Calculated properties

Ga6PtHf (space group R-3m) by r2SCAN => magnitude of the Ga quadrupole coupling constant 57.5 MHz, highest nuclear quadrupole resonance frequency of gallium 29.2 MHz
cobalt(II) hexafluoroantimonate (CoSb2F12) (space group P-1) by r2SCAN+U+rVV10 => magnitude of the Sb quadrupole coupling constant 67.7 MHz, highest nuclear quadrupole resonance frequency of antimony 20.1 MHz
VSbS2 (space group C2/c) by r2SCAN => magnitude of the Sb quadrupole coupling constant 346 MHz, highest nuclear quadrupole resonance frequency of antimony 104 MHz, V_zz(S) 5.59 ×10²¹ V/m², electric field gradient asymmetry η at the sulfur nucleus 0.19, magnitude of the S quadrupole coupling constant 9.38 MHz, highest nuclear quadrupole resonance frequency of sulfur 4.72 MHz
AuMoTa2 (space group P4/mmm) by r2SCAN => magnitude of the Mo quadrupole coupling constant 3.72 MHz, highest nuclear quadrupole resonance frequency of molybdenum 1.12 MHz
Al2Cu4ZrCa (space group P-6m2) by r2SCAN => magnitude of the Zr quadrupole coupling constant 16.9 MHz, highest nuclear quadrupole resonance frequency of zirconium 5.07 MHz, V_zz(Al) 3.80 ×10²¹ V/m², electric field gradient asymmetry η at the aluminum nucleus 0.00, magnitude of the Al quadrupole coupling constant 13.5 MHz, highest nuclear quadrupole resonance frequency of aluminum 4.04 MHz
CrSr2F8 (space group C2/m) by r2SCAN+U => magnitude of the Cr quadrupole coupling constant 29.6 MHz, highest nuclear quadrupole resonance frequency of chromium 16.4 MHz
ScZr (space group Pnma) by r2SCAN => magnitude of the Zr quadrupole coupling constant 23.3 MHz, highest nuclear quadrupole resonance frequency of zirconium 6.31 MHz
RuCoO4 (space group P21/c) by r2SCAN+U => magnitude of the Ru quadrupole coupling constant 45.1 MHz, highest nuclear quadrupole resonance frequency of ruthenium 12.7 MHz
NiBa3Sb2O9 (space group P-3m1) by r2SCAN+U => magnitude of the Sb quadrupole coupling constant 61.1 MHz, highest nuclear quadrupole resonance frequency of antimony 18.3 MHz
NaZr2(PO4)3 (space group R-3c) by r2SCAN => magnitude of the Zr quadrupole coupling constant 5.38 MHz, highest nuclear quadrupole resonance frequency of zirconium 1.61 MHz, V_zz(P) 0.54 ×10²¹ V/m², electric field gradient asymmetry η at the phosphorus nucleus 0.00
CuGeON (space group Pmc21) by r2SCAN => magnitude of the Ge quadrupole coupling constant 24.6 MHz, highest nuclear quadrupole resonance frequency of germanium 3.94 MHz, V_zz(O) 12.1 ×10²¹ V/m², electric field gradient asymmetry η at the oxygen nucleus 0.56, magnitude of the O quadrupole coupling constant 7.50 MHz, highest nuclear quadrupole resonance frequency of oxygen 2.13 MHz
Sr3GaAlSn2 (space group Imm2) by r2SCAN => magnitude of the Al quadrupole coupling constant 4.75 MHz, highest nuclear quadrupole resonance frequency of aluminum 1.41 MHz
Rb2InGaF6 (space group R-3) by r2SCAN => magnitude of the In quadrupole coupling constant 22.0 MHz, highest nuclear quadrupole resonance frequency of indium 3.66 MHz, V_zz(Ga) 0.043 ×10²¹ V/m², electric field gradient asymmetry η at the gallium nucleus 0.00, magnitude of the Ga quadrupole coupling constant 0.177 MHz, highest nuclear quadrupole resonance frequency of gallium 0.089 MHz
TiUBa2S6 (space group C2/m) by r2SCAN+rVV10 => magnitude of the Ti quadrupole coupling constant 19.1 MHz, highest nuclear quadrupole resonance frequency of titanium 4.03 MHz
MgMn2RuC (space group P4/mmm) by r2SCAN => magnitude of the Mn quadrupole coupling constant 70.4 MHz, highest nuclear quadrupole resonance frequency of manganese 19.6 MHz, V_zz(Ru) -11.8 ×10²¹ V/m², electric field gradient asymmetry η at the ruthenium nucleus 0.00, magnitude of the Ru quadrupole coupling constant 131 MHz, highest nuclear quadrupole resonance frequency of ruthenium 39.4 MHz
VCrKBr6 (space group P-31c) by r2SCAN+U+rVV10 => magnitude of the Cr quadrupole coupling constant 0.843 MHz, highest nuclear quadrupole resonance frequency of chromium 0.422 MHz, V_zz(V) 0.40 ×10²¹ V/m², electric field gradient asymmetry η at the vanadium nucleus 0.00, magnitude of the V quadrupole coupling constant 0.507 MHz, highest nuclear quadrupole resonance frequency of vanadium 0.109 MHz
TiGa2F6 (space group P-3m1) by r2SCAN+U+rVV10 => magnitude of the Ti quadrupole coupling constant 2.04 MHz, highest nuclear quadrupole resonance frequency of titanium 0.438 MHz, V_zz(F) 9.30 ×10²¹ V/m², electric field gradient asymmetry η at the fluorine nucleus 0.01
HfNbN (space group P4/nmm) by r2SCAN => magnitude of the Nb quadrupole coupling constant 4.20 MHz, highest nuclear quadrupole resonance frequency of niobium 0.701 MHz, V_zz(N) -1.43 ×10²¹ V/m², electric field gradient asymmetry η at the nitrogen nucleus 0.00, magnitude of the N quadrupole coupling constant 0.708 MHz, highest nuclear quadrupole resonance frequency of nitrogen 0.531 MHz
Cu2GdLaO2Te2 (space group P4mm) by r2SCAN => magnitude of the Gd quadrupole coupling constant 588 MHz, highest nuclear quadrupole resonance frequency of gadolinium 294 MHz, V_zz(Cu) 0.60 ×10²¹ V/m², electric field gradient asymmetry η at the copper nucleus 0.98, magnitude of the Cu quadrupole coupling constant 3.20 MHz, highest nuclear quadrupole resonance frequency of copper 1.84 MHz
ThCaLi2S4 (space group P2/m) by r2SCAN => magnitude of the Th quadrupole coupling constant 1119 MHz, highest nuclear quadrupole resonance frequency of thorium 296 MHz
AlCo3Fe5Nb3 (space group P3m1) by r2SCAN => magnitude of the Al quadrupole coupling constant 0.643 MHz, highest nuclear quadrupole resonance frequency of aluminum 0.193 MHz
BiSn2Mg (space group P21/m) by r2SCAN+rVV10 => magnitude of the Bi quadrupole coupling constant 565 MHz, highest nuclear quadrupole resonance frequency of bismuth 91.7 MHz
RuLaRa2O6 (space group Fm-3m) by r2SCAN => magnitude of the Ru quadrupole coupling constant 0.317 MHz, highest nuclear quadrupole resonance frequency of ruthenium 0.095 MHz, V_zz(O) 4.70 ×10²¹ V/m², electric field gradient asymmetry η at the oxygen nucleus 0.03, magnitude of the O quadrupole coupling constant 2.91 MHz, highest nuclear quadrupole resonance frequency of oxygen 0.872 MHz
NiCo2Ti3 (space group P4/mmm) by r2SCAN => magnitude of the Ni quadrupole coupling constant 1.62 MHz, highest nuclear quadrupole resonance frequency of nickel 0.809 MHz
Li2PO2N (space group Cmc21) by r2SCAN => magnitude of the N quadrupole coupling constant 2.85 MHz, highest nuclear quadrupole resonance frequency of nitrogen 2.55 MHz
MnMgGe2O6 (space group P21/c) by r2SCAN+U => magnitude of the Mn quadrupole coupling constant 12.7 MHz, highest nuclear quadrupole resonance frequency of manganese 3.52 MHz
PdNiSrSi2 (space group I-4m2) by r2SCAN => magnitude of the Ni quadrupole coupling constant 1.71 MHz, highest nuclear quadrupole resonance frequency of nickel 0.855 MHz, V_zz(Pd) 2.42 ×10²¹ V/m², electric field gradient asymmetry η at the palladium nucleus 0.00, magnitude of the Pd quadrupole coupling constant 38.6 MHz, highest nuclear quadrupole resonance frequency of palladium 11.6 MHz
Ca2SrSe3 (space group P-3m1) by r2SCAN+rVV10 => magnitude of the Ca quadrupole coupling constant 0.189 MHz, highest nuclear quadrupole resonance frequency of calcium 0.041 MHz
TiZrCSb (space group P-3m1) by r2SCAN => magnitude of the Ti quadrupole coupling constant 7.05 MHz, highest nuclear quadrupole resonance frequency of titanium 1.51 MHz, V_zz(Sb) -24.0 ×10²¹ V/m², electric field gradient asymmetry η at the antimony nucleus 0.00, magnitude of the Sb quadrupole coupling constant 315 MHz, highest nuclear quadrupole resonance frequency of antimony 94.5 MHz
Al2AuBaGe (space group I4mm) by r2SCAN => magnitude of the Al quadrupole coupling constant 7.78 MHz, highest nuclear quadrupole resonance frequency of aluminum 2.29 MHz, V_zz(Ge) 0.56 ×10²¹ V/m², electric field gradient asymmetry η at the germanium nucleus 0.00, magnitude of the Ge quadrupole coupling constant 2.67 MHz, highest nuclear quadrupole resonance frequency of germanium 0.444 MHz
InBi3Na4Te8 (space group R-3m) by r2SCAN+rVV10 => magnitude of the In quadrupole coupling constant 5.43 MHz, highest nuclear quadrupole resonance frequency of indium 0.906 MHz
RhCoHf2 (space group P4/mmm) by r2SCAN => magnitude of the Co quadrupole coupling constant 16.9 MHz, highest nuclear quadrupole resonance frequency of cobalt 3.62 MHz, V_zz(Rh) 3.61 ×10²¹ V/m², electric field gradient asymmetry η at the rhodium nucleus 0.00